(100)-oriented Ni1 Sn4 surface in P4/nbm, 12.5 Å film | DFT-HSE06 | computed band gap: 0.0 eV
CdAs2 (cadmium diarsenide) in P41212, (001) surface, 20.6 Å film | DFT-r2SCAN | computed band gap: 1.3 eV [expt.: bulk CdAs2 (I4122): band gap = 1.0 eV (approximate value, crystalline)]
Cl6 Ge1 Li2 Pb1 in R3 | rVV10 | computed band gap: 3.5 eV
(110)-oriented Co2 Ir1 W1 surface in Cmcm, 9.1 Å film | DFT-r2SCAN | computed band gap: 0.0 eV
ordered W0.2Mo0.8S2 in Cm, two-dimensional (2D) nanosheet, 2 layers | HSE06+D3(BJ) | computed band gap: 1.7 eV [expt.: W0.2Mo0.8S2 (alloy): optical gap = 1.82 eV (band-gap emission energy, mechanically exfoliated monolayer, photoluminescence)]
(11-20)-oriented C1 Sc3 surface in R-3m, 9.8 Å film | DFT-HSE06 | computed band gap: 0.0 eV
(11-20)-oriented Ag5 Al1 surface in P-3m1, 8.7 Å film | DFT-HSE06 | computed band gap: 0.0 eV
Ba3Cu2Si4 in C2/m | r2SCAN-L | computed band gap: 0.0 eV
(10-10)-oriented Mg1 N1 Y3 surface in R-3c, 5.9 Å film | BEEF-vdW | computed band gap: 0.0 eV
CaCdI4 in C2/m | GW (G0W0 from r2SCAN) | computed band gap: 4.1 eV
Ag1 Cu1 Mn1 S4 Si1 in I-4 | SCAN | computed band gap: 1.5 eV
Al1 Ge2 In1 Sr1 in P3m1 | HSE12s | computed band gap: 0.0 eV
MgCdHg4S6 in Cm | DFT-HSE06 | computed band gap: 1.4 eV
YNiF5 in C2/c | BEEF-vdW (remark: not the ground state) | computed band gap: 1.5 eV
ZrNbCAs in P-3m1, (11-20) surface, 8.4 Å film | HSE12s | computed band gap: 0.0 eV
YPt2Cu in I4/mmm, (100) surface, 6.1 Å film | r2SCAN+SOC | computed band gap: 0.0 eV
Al2 Si1 Te1 in I-42d | HISS | computed band gap: 1.8 eV
Mg2Pd5Al in Pbam, (100) surface, 13.5 Å film | HISS | computed band gap: 0.0 eV
(110)-oriented Bi3 Cu1 O6 surface in P2/m, 12.6 Å film | DFT-r2SCAN | computed band gap: 0.6 eV
Be1 Se2 Zn1, (010) thin film, about 8 Å thick ({110} on the underlying cubic axes), with Te for the outermost Se | vdW-DF2 | computed band gap: 0.9 eV
(110)-oriented ordered Sr0.8Ca0.2Te surface in I4/mmm, 13.1 Å film | DFT-HSE06 | computed band gap: 2.6 eV
Mg3Ir2PdIn3 in P-62m, (10-10) surface, 6.6 Å film | DFT-PBEsol | computed band gap: 0.0 eV
(010)-oriented Cl2 F1 Rb1 surface in Cm, 6.9 Å film | DFT-HSE06 | computed band gap: 4.2 eV
chalcopyrite GaAlAs2 in I-42d, (110) surface, 18.0 Å film | DFT-HSE06 | computed band gap: 1.5 eV